Computed values

a free-standing (101) film of 6 cation layers cut from tetragonal (P42/nmc) HfO2, indexed on a 3.6 × 3.6 × 5.2 Å cell, bare, doped with 1 Y for Hf and 1 interstitial H per 45 Å² cell, dopants in the middle layers by PBEsol on r2SCAN+rVV10 geometries (remark: not checked against measurements; the doped film is only metastable) => solution energy (taking up bixbyite Y2O3 and H2O and giving off monoclinic HfO2) 0.329 eV per Y, magnitude of the dopant-induced change in the vacuum potential step across the slab 0.14 eV